Calculated properties

crystal & symmetry & case & functional & remark & result \\
\hline
H3PO4 attack on a SiF3-N(CH3)2 cluster representing SiCN with Si–N bond rupture in aqueous medium & - & associative pathway, 3 additional explicit waters, etchant concentration 1 mol/L & LC-ωPBE-D3(BJ)/SMD//B3LYP-D4 & this method missed its lab check; no saddle was found, so a constrained structure stands in for it & ΔG_TS4 relative to the sum of the isolated reactants (Si-N scission, T = 25 °C) 4.9 kJ/mol \\
corundum (Al2O3) & - & Ir substituting for Al (Ir_Al), charge -1, spin 1/2, about C1 symmetry, nucleus: O with 3 Al at 1.77 to 1.89 Å and 1 Ir at 2.20 Å, 2.2 Å from the atom with the most spin & DFT-HSE06 & - & ¹⁷O A_iso -102 MHz; axial component of the ¹⁷O hyperfine tensor, (A∥ − A_iso)/2 -16.3 MHz; oxygen-17 quadrupole coupling constant (QCC) 2.20 MHz; η_EFG 0.49; ∫(ρ↑ − ρ↓) dV over the atom's Voronoi cell 0.102 electrons; s-orbital spin population in the atom's PAW sphere 0.011 electrons \\
amorphous indium gallium zinc oxide with an atomic ratio of In:Ga:Zn = 3:2:1 & - & O atom (neighbours Ga at 1.81 Å (which has 4 O), Ga at 1.88 Å (5 O), In at 2.10 Å (6 O); 3.44 Å from the defect) at an O vacancy (charge 0; the missing O was bonded to 3 In and 1 Ga; nearest metals In at 1.9 Å, In at 2.1 Å, In at 2.4 Å, Ga at 2.4 Å and Ga at 3.7 Å), 1 eV broadening, energies calibrated against the measured ZnO peak & r2SCAN with half a core hole & such values missed their lab check; a learned potential made the glass; it may ionize in a larger cell & onset energy of the oxygen K-edge NEXAFS spectrum at the 0.25 Mb level 532.33 eV; absorption-weighted mean photon energy ⟨E⟩ at the O K edge from 528 to 548 eV 539.56 eV; oxygen K-edge absorption peak energy (1st of 4 peaks) 534.0 eV; O K-edge absorption peak energy (2nd of 4 peaks) 537.3 eV; O K-edge absorption peak energy (3rd of 4 peaks) 541.0 eV; location of the 4th of 4 maxima in the O K-edge absorption cross-section 545.9 eV \\
cyclo[CH2CH2CH2CH2CH2CH2] ring on Si-terminated C49-TiSi2(021) with lattice constants a < c < b & - & - & r2SCAN+rVV10//rev-vdW-DF2 & the same calculation in rev-vdW-DF2 missed its lab check & adsorption energy E_ads (negative = bound) -0.39 eV; E_f (vs. CH4(g), H2(g)) 3.95 eV \\
gaseous SiCl3(NHMe) & - & name: trichloro(methylamino)silane & G0W0@ωB97X-D3(BJ)//ωB97X-D3(BJ) & not checked against measurements & binding energy of the occupied level numbered 11 from the HOMO, degenerate sets counted once 22.6 eV; binding energy of the occupied level numbered 12 from the HOMO, degenerate sets counted once 25.3 eV; binding energy of the occupied level numbered 13 from the HOMO, degenerate sets counted once 26.3 eV; binding energy of the occupied level numbered 14 from the HOMO, degenerate sets counted once 28.2 eV \\
ordered Hf0.5Zr0.5O2 & #7 & Y substituting for Hf (Y_Hf), polar orthorhombic phase, Hf and Zr in alternate (001) planes, charge +1, spin 1, about C1 symmetry, nucleus: Zr with 7 O at 2.06 to 2.24 Å, 4.21 Å from the atom with the most spin & DFT-HSE06 & a lower, rearranged state exists; the defect's images may have set the spin's place; the isotropic part lacks core polarization & ⁹¹Zr anisotropic hyperfine coupling constant b (A∥ = a + 2b) -0.30 MHz \\
reaction Cu(hfac)2(g) + 4 H2O(g) → Cu(s) + Hhfac(g) + 3 CO2(g) + C2H2(g) + 6 HF(g) & - & Hhfac: hexafluoroacetylacetone (enol), hfac: hexafluoroacetylacetonate & RPBE//rev-vdW-DF2 & this method missed its lab check, putting depositions too far uphill & ΔE_rxn (electronic) -1.73 eV; Gibbs free energy of reaction at 200 °C and 1 bar partial pressure of each gas -6.43 eV; Gibbs free energy of reaction at 300 °C and 1 bar partial pressure of each gas -7.33 eV; Gibbs free energy of reaction at 400 °C and 1 bar partial pressure of each gas -8.24 eV \\
layered hexagonal (held flat) AlN with Mg on 25% of the cation sites and Zr on 25% of the cation sites, with the dopants confined to every second basal plane & - & Al24Mg12Zr12N48 cell at its equilibrium lattice parameters & DFT (LDA) & not checked against measurements & a-axis lattice parameter 3.476 angstrom; lattice constant c 4.337 angstrom \\